| Compound | Symmetry | Case | Functional | Remark | Result |
|---|---|---|---|---|---|
| Al(N(CH3)2)3 adsorbed on Al/Ni-terminated NiAl(110) precovered with 3.0 (EtCp) per nm² | - | periodic surface cell of 1.64 square nanometres | rev-vdW-DF2 | it may split as it lands | net atoms-in-molecules (AIM) charge of the adsorbate 0.00 e; work function shift upon adsorption 0.04 eV; top harmonic vibrational frequency of the adsorbed species 3007 1/cm |
| the aqueous cleavage of the Si-O bond of Si(OH)3-OAl(OH)3⁻ (a cluster model of a silicate of Al) by water (helped by H3PO4) | - | 3 further explicit waters, etchant at 1 mol/L, associative path | ωB97M-V/SMD//B3LYP-D4 | this method missed its lab check; includes the metal's uptake of water; the metal may hold too few waters; forms with a further bridge, which can be much lower, were left out | electronic energy change from the isolated reactants to the product complex -89.1 kJ/mol |
| Al(CH3)2Cl2 adsorbed on Al-terminated Ni2Al3(10-11) | - | - | rev-vdW-DF2 | - | d(Cl_ads–Al_surf), shortest 2.41 angstrom; longest aluminum-carbon bond length in the adsorbate 1.96 angstrom; Al-Cl bond length of the adsorbed species 2.33 angstrom |
| the aqueous conversion of [CeF3(OH)(H2O)3]⁻ (capped octahedral, doublet) to [CeF3(OH)(H2O)2]⁻ (trigonal prismatic, doublet) | - | balanced by liquid water | ωB97M-V/SMD//B3LYP-D4 with 12 explicit outer waters and a learned potential's vibrations | not checked against measurements; unsure by about 10 kJ/mol | standard Gibbs energy change (ΔG°, 25 °C) 15.0 kJ/mol |
| RuCp2 adsorbed on Al/Ru-terminated RuAl(110) | - | - | RPBE//rev-vdW-DF2 | the same calculation in rev-vdW-DF2 missed its lab check | adsorption energy E_ads (negative = bound) 0.28 eV; formation energy, ΔE_form, using solid Ru, CH4 gas and H2 gas as references 13.25 eV |
| Ta occupying Ru sites at the coincidence-lattice interface of RuAl(110) against Ti-terminated TiN(111) | - | solute coverage 1 atom per 1.64 nm², 13:21 coincidence cell, 11.3° rotation, TiN strained 1.7% and -1.2% | RPBE | the same calculation in r2SCAN missed its lab check; an idealized interface, with no sites tried inside the TiN; the conductor would break within itself first | Rice-Wang change in work of separation per solute atom, solute on the RuAl fracture surface (negative if embrittling) -1.00 eV |
| MgO(111) surface carrying 13.1 bridging OH groups per nm² | - | band of the rock of CH3 bonded to N (the highest in wavenumber of 3 such; 3 modes per cell) at the reacting site after the step O-H* + Hf(NMe2)4 → O-Hf(NMe2)3* + HNMe2, slab model with a cell area of 0.9 nm² | r2SCAN+rVV10 | such values missed their lab check in r2SCAN+rVV10; the product may have lower forms | harmonic frequency ω of the band's lowest-frequency mode 1257 1/cm; harmonic vibrational frequency of the band's highest mode 1261 1/cm |
| titanium aluminum carbide (Ti2AlC) | P63/mmc | Sn-on-Ti substitution (Sn_Ti) | r²SCAN | - | net Bader charge of tin 0.13 e; local magnetic moment on Sn 0 μ_B; Ω_rel 4.5 Å3; shortest Sn-C interatomic distance 2.39 angstrom; shortest Sn-Al interatomic distance 2.87 angstrom; shortest Sn-Ti interatomic distance 3.08 angstrom |
| β-Ga2O3 | C2/m | Zr-on-Ga substitution neighboring an In-on-Ga substitution (Zr_Ga–In_Ga), Ga site (6 × O, 1.94–2.07 Å), q = +1 | r²SCAN | such values missed their lab check | initial-state ΔEB(O 1s), defective minus perfect crystal, for a single atom 3.4 Å from the defect centre (lower signed value of 2 site types there) 0.14 eV; initial-state O 1s core-level shift (CLS, binding-energy scale) from pristine bulk for one atom in the shell 3.4 Å from the defect center, higher in value of the shell's 2 site classes 0.23 eV; O 1s binding energy shift relative to defect-free bulk in the initial-state approximation (single atom 4.7 Å from the defect centre) 0.56 eV |
| [Cr(H3SiO4)(H2O)5]²⁺(aq) ⇌ [Cr(H3SiO4)(OH)(H2O)4]⁺(aq) + H⁺(aq) | - | ligand, in any protonation state: silicate | PBE0-D3(BJ)/SMD//B3LYP-D4 with no outer waters and a literature proton hydration energy | the same calculation in ωB97M-V/SMD missed its lab check; the method's mean absolute error on like measurements is 4.1 log units | acidity constant pK_a at 25 °C 0.7 |
| hydroxylated rutile SnO2(110), with 4.7 terminal OH and 4.7 bridging OH per nm² | - | ordered monolayer of the silanetriol C4H12O3Si (O-H* + R-Si(OH)3 → O-Si(OH)2R* + H2O, R = butyl) | rev-vdW-DF2 | not checked against measurements; sensitive to the slab's thickness; the silanes aren't cross-linked; a small difference, which magnifies errors; at one density or more, includes a rearrangement of the surface | energy change per molecule added on taking the packing density from 3.11 to 4.66 per nm² (negative if energy is released) -0.3 eV |
| adsorbate-free Ru(0001) surface | - | ordered monolayer of the phosphonic acid C6H2F5O3P (R-PO(OH)2 → RPO3H* + ½ H2, R = pentafluorophenyl), 3.17 molecules/nm², 2 per cell | BEEF-vdW on rev-vdW-DF2 geometries | this kind of calculation missed its lab check; such changes were mostly too negative | ΔWF upon coating -0.58 eV |